Computed values

Cu₂ZnSiS₄ (Pc, monoclinic) / r2SCAN+D3(BJ) / mean electronic relative permittivity 6.738 / long-wavelength refractive index (mean over directions) 2.596
Ba₃La (P4/mmm, tetragonal) / DFT (PBEsol) / mean Fermi velocity 2.938 10⁵ m/s / shear modulus (Hill average) 7.59 GPa / Young's modulus (Hill average) 18.81 GPa / elastic constant C11 19.82 GPa / elastic constant C12 7.62 GPa / elastic constant C13 10.37 GPa
Ir₂AuZn₃ (P4/mmm, tetragonal) / rSCAN / volume 14 Å³/atom
LiLa₂CuO₂S₂ (P-4m2, tetragonal) / DFT (r2SCAN) / theoretical band gap 2.4 eV
Au₂CrO₂ (P-3m1, trigonal), -0.5% biaxial strain in the (0001) plane / MS-PBEl (remark: doubtful: the k-mesh, or the interpolation on it, may be too coarse) / net magnetic moment 0.5 μB/atom
Ga₃AlAs₂Sb₂ (R3m, rhombohedral) / DFT (r2SCAN) / bulk modulus 60 GPa
YNi₂GeSb (I4mm, tetragonal) / hybrid DFT (HSE06) / density of states within about 0.2 eV of the Fermi level 0.327 states/eV per atom
Mg4SnSb (P4/mmm) / MACE-MPA-0 (machine-learned potential) / elastic constant C44 10.34 GPa / Poisson's ratio (Hill average) 0.376 / longitudinal speed of sound in a polycrystal 3.931 km/s / transverse speed of sound in a polycrystal 1.754 km/s / elastic Debye temperature 198.0 K
YRu2Ge2 (I4/mmm) / MACE-MPA-0 (machine-learned potential) / formation energy -0.7 eV/atom
AlInO2 (I4mm), +2% uniaxial strain along [110], other dimensions held / hybrid DFT (HSE06) / theoretical smallest direct gap 3.303 eV
LaCuSi3 (I4mm) / PET-MAD-S 1.6 (machine-learned potential) / elastic constant C44 62.31 GPa / Poisson's ratio (Hill average) 0.315 / longitudinal speed of sound in a polycrystal 5.363 km/s / transverse speed of sound in a polycrystal 2.788 km/s / elastic Debye temperature 358.6 K
CsKBi₂O₄ (C2, monoclinic) / MACE-MPA-0 (machine-learned potential) / volume 24 Å³/atom
Ba2Cu2CoO2Se2 (I4/mmm) / DFT (PBEsol) / transverse speed of sound in a polycrystal 2.365 km/s / elastic Debye temperature 302.3 K
CaGa₂SiN₄ (I-42m, tetragonal) / DFT (r2SCAN) (remark: without LO-TO splitting) / highest zone-center phonon frequency 830 cm-1
HfPdCu4 (F-43m) / WC / density of states within about 0.2 eV of the Fermi level 0.479 states/eV per atom
Sr₂AgO₂I (R-3m, rhombohedral) / WC / theoretical band gap 2.6 eV
BaCaMg (I4mm, tetragonal) / WC (remark: doubtful: it relaxed to a cell whose proportions differ from the given one's by over 8%; without LO-TO splitting) / highest zone-center phonon frequency 186 cm-1
Zn₄SSeTe₂ (P-42m, tetragonal) / GW (G0W0 from HSE06) / theoretical band gap 2.3 eV
BeZn₃S₄ (Amm2, orthorhombic) / DFT (PBEsol) / volume 18 Å³/atom
Y₂NiAg (Amm2, orthorhombic) / DFT-LDA (remark: doubtful: it includes the strain energy of another functional's geometry) / formation energy -0.3 eV/atom
Y2PdAg (Amm2) / BLYP / density of states within about 0.2 eV of the Fermi level 0.681 states/eV per atom / mean Fermi velocity 4.117 10⁵ m/s
Nb2Mo3N5 (P-6m2) / DFT (PBEsol) (remark: without LO-TO splitting) / highest zone-center phonon frequency 607 cm-1
Ca3AlO (Pm-3m) / DFT-LDA / volume 21 Å³/atom
CaCu4Zn2 (I4/mmm) / DFT (r2SCAN) / phonon-limited resistivity at 300 K 12 μΩ cm